diamond cubic elemental silicon, Cᵢ; HSE; magnetic moment (q = +1): 1 μB; magnetic moment (q = 0): 0 μB; magnetic moment (q = -1): 1 μB
rhombohedral yttrium oxide fluoride, Moᵢ, at the chemical potential limit most favorable to the defect; r2SCAN with HSE06 band edges (remark: further charges may be stable); ΔEf(q = +6) with the Fermi energy at the VBM: -8.08 eV; ΔEf(q = +5) with the Fermi energy at the VBM: -7.27 eV; ΔEf(q = +4) with the Fermi energy at the VBM: -6.37 eV; ΔEf(q = +3) with the Fermi energy at the VBM: -4.47 eV; ΔEf(q = +2) with the Fermi energy at the VBM: -2.25 eV; ΔEf(q = +1) with the Fermi energy at the VBM: 1.76 eV
orthorhombic iron hemiboride(111) surface (Fddd), Fe termination above 2 Fe; r²SCAN; E_vac − EF: 3.79 eV; vs expt.: Fe2B (I4/mcm): work function 3.3 eV
monoclinic Ba₃Se₄I₂(11-1) surface (C2/c), I termination above Ba, from the bulk band edges; HSE; E_vac − E_VBM: 5.26 eV
monoclinic CdC₄N₂H₄Cl₂ (C2/m), V_C; HSE; trap level Et − Ev (+2/+1): 0.36 eV; trap depth Ec − Et (+2/+1): 3.48 eV; trap level Et − Ev (+1/0): 1.76 eV; donor ionization energy (+1/0): 2.09 eV; acceptor ionization energy (0/−1): 3.51 eV; trap depth Ec − Et (0/−1): 0.34 eV
rhombohedral CdAl₄Sb₄S (R3m), V_Sb, site at 0 0 0.95, multiplicity 3, Wyckoff letter a; r2SCAN+rVV10 with HSE06 band edges (remark: further charges may be stable); trap level Et − Ev (+1/−1): 0.55 eV; trap depth Ec − Et (+1/−1): 0.79 eV
NbRuSb half-Heusler, N_Sb; r2SCAN with HSE06 band edges; zero-phonon line (ZPL) for hole capture at q = -1: 0.73 eV; Franck–Condon shift for hole capture at charge -1: 0.30 eV; mean phonon energy ħω for hole capture at q = -1: 16 meV; Huang–Rhys factor (lower bound) for hole capture in the -1 charge state: 18.4; classical barrier ΔEb for non-radiative hole capture in the -1 charge state: 0.16 eV; Eem (radiative h⁺ capture, initial charge -1): 0.43 eV
tetragonal Ga₂GeTe (I-42d), Te_Ga; r2SCAN+rVV10 with HSE06 band edges; trap level Et − Ev (+1/0): 0.17 eV; donor ionization energy (+1/0): 0.96 eV; acceptor ionization energy (0/−1): 0.55 eV; trap depth Ec − Et (0/−1): 0.58 eV
monoclinic YSc₃Se₆ (P2₁/m), Seᵢ; HSE; trap level Et − Ev (+2/0): 0.36 eV; trap depth Ec − Et (+2/0): 0.81 eV
alpha-quartz SiO2 (P3221), C on O's site next to F on O's site; HSE (remark: C_O–F_O(0) has rearranged away from the named sites; the host may rearrange around F_O(0)); E_bind for neutral defects (energy released on pairing): 4.58 eV
c-trizirconium tetranitride(100) surface, half a layer of Zr termination above 2 N; r²SCAN; direction-averaged surface stress (tensile positive): 3.0 N/m
monoclinic hafnium dioxide (P2₁/c), Si_Hf; HSE (remark: shallow levels aren't counted); highest thermodynamically stable charge state: 1 e
triclinic Al₂Si₄O₁₀(O₂) (P-1); HSE; calculated band gap of the monolayer: 5.73 eV
monoclinic Ba₂SrMoO₆(31-1) surface (C2/m), O termination above O and O, from the bulk band edges; r²SCAN; E_vac − E_CBM: 3.15 eV
cubic ThRhSb(111) surface (F-43m), Sb termination above Rh; r2SCAN+rVV10; E_vac − EF: 4.98 eV
orthorhombic ferrosoferric oxide(011) surface (Imma), Fe termination above 4 O; r²SCAN; E_vac − EF: 5.01 eV; vs expt.: Fe3O4 (magnetite, Fd-3m): work function 5.2 eV (approximate value)